Computed values

compound & symmetry & system & theory & remark & result \\
\hline
monoclinic ZrO2 & P21/c & Ta on Zr's site next to interstitial H, in its lowest form at each charge & hybrid DFT (HSE06) & the supercell may bias an open shell's anisotropy; not checked against measurements & lowest eigenvalue of the elastic dipole tensor in charge state -1, with the Fermi level at the VBM (positive for lattice expansion) -6.8 eV; intermediate principal double-force moment of the defect (elastic dipole, positive = expansive), charge -1, Fermi level at the top of the valence band 1.0 eV; largest eigenvalue of the defect force-dipole tensor at charge -1, with the Fermi level at the valence band edge (positive when the defect expands the lattice) 4.0 eV \\
OsAl & Pm-3m & point defect Zn_Al, chemical potentials bounded by the elemental phases or spontaneous vacancy formation, competing compounds not considered & DFT (r2SCAN) & not checked against measurements & dissolution energy of Zn from bulk Zn (Os-rich) 0.94 eV; dissolution energy of Zn from bulk Zn (Al-rich) 1.82 eV \\
Co/Zn(0001) (single adatom, B step, triangular microfacet) & - & - & transition-state theory on RPBE & the same calculation in r2SCAN+rVV10 missed its lab check on barriers; the adatom is metastable, as it's lower once it enters or rearranges the surface; the prefactor is assumed, and may be tenfold off; only a scale, as the barrier is under 3 kT & hopping rate per path along the step edge, at its foot, at 25 °C 5.5e+12 s⁻¹; hopping rate per path along the step edge, at its foot, at 100 °C 7.1e+12 s⁻¹; hopping rate per path along the step edge, at its foot, at 250 °C 1e+13 s⁻¹; hopping rate per path along the step edge, at its foot, at 400 °C 1.3e+13 s⁻¹ \\
ZrO2/SiO2 on Si(001) & - & Si atom (bonded to 3 O at 1.62 to 1.67 Å and 1 Si at 2.51 Å; 1.4 Å from the defect's centre; 2.4 Å into the amorphous SiO2 from the Si/SiO2 interface at the channel's upper face) at an O vacancy (charge 0; 2.2 Å into the amorphous SiO2 from the Si/SiO2 interface at the channel's upper face) in a stack & PBEsol ΔSCF on HSE06 geometries & atoms' shifts narrowly missed their lab check; one small model of the interface; the frozen core made Si's shifts 12% too large in test molecules & Si 2p chemical shift relative to the same atom in the absence of the defect -0.64 eV; Si 2p initial-state shift referenced to the same atom without the defect -0.09 eV; core-hole screening contribution to the Si 2p shift with respect to the same atom in the absence of the defect -0.55 eV \\